Simulation summary

Calculations on an extra Rh atom in fluorosilicate glass (SiOF) with 7% F (Fermi level at mid-gap) with HSE06 on r2SCAN geometries (remark: not checked against measurements; the glass is a bond-switching model) yield a most stable charge state of 1 e. Calculations on the jump of one solute Ta atom into a neighboring Au vacancy in Au [Fm-3m] (2.92 Å hop along (0, 0.5, 0.5) in fractional coordinates) with DFT (PBEsol) (remark: not checked against measurements; may depend on the cell's size) yield an energy barrier Eb of 1.55 eV. With r2SCAN+rVV10, we obtain for a free-standing (011)-oriented film of polar orthorhombic HfO₂ (Pmn21, 2 cation layers thick) (indices referred to a 3.4 × 5.1 × 3.8 Å cell, clean surfaces, faces labeled by the as-cut polarization) (remark: this method missed its lab check; the film left that phase as it relaxed, and what it became depends on the search) a cation interlayer relaxation Δd_1,2 vs. bulk (counted from the P+ surface) of 3.7 %. Calculations on a Ga atom (bonded to 5 O at 1.83 to 2.08 Å) in amorphous In-Ga-O with In:Ga = 1:1 (pristine, quenched model 3) with LAK on r2SCAN geometries (remark: such values missed their lab check; a learned potential made the glass) yield a C_Q(⁷¹Ga) of -23.8 MHz. With rev-vdW-DF2, we obtain for Co(iPr-dad) adsorbed on Co/Si-terminated CoSi(100) (iPr-dad: 1,4-diisopropyl-1,4-diazabutadiene) a maximum C–N bond distance in the adsorbate of 1.51 Å and a maximum Co–C bond distance in the adsorbate of 2.15 Å. With PBEsol on HSE06 geometries, we obtain for the complex formed by a substitutional Au impurity and a substitutional C impurity in c-Si (charge -1, spin 1, about C3v symmetry, nucleus: Si with 3 Si at 2.35 Å and 1 Au at 2.47 Å, 2.47 Å from the atom with the most spin, mean of 3 alike) (remark: the isotropic part lacks core polarization) an isotropic ²⁹Si hyperfine parameter A_iso of -66.8 MHz and a ²⁹Si dipolar hyperfine coupling T (A∥ = a_iso + 2T) of -11.4 MHz. Calculations on the second transition state in the aqueous oxidation of the Si-Sn bond of SiH2(OH)-SnH3 (a cluster model of SiGeSn) by H2O2 (3 further explicit waters, etchant at 1 mol/L, multistep oxidation; at this point: Sn-O forms, O-O breaks and H transfer) with B3LYP-D4/C-PCM yield a r(Si–Sn_leaving) of 3.373 Å and an imag. freq. (abs. value) of 251 cm^-1. With PBEsol on r2SCAN geometries, we obtain for Sn diffusion by exchange with a vacancy in NiAl [Pm-3m] (substitutional on the Al site, paired with an Al vacancy, chemical potentials limited by the elemental phases or spontaneous vacancy formation, competing compounds neglected) (remark: the same calculation in r2SCAN missed its lab check; an upper bound; diffusion in real samples may be far faster) an activation energy of diffusion with equilibrium vacancies, Ni-rich of 2.59 eV and an activation energy of diffusion with equilibrium vacancies, Al-rich of 3.71 eV.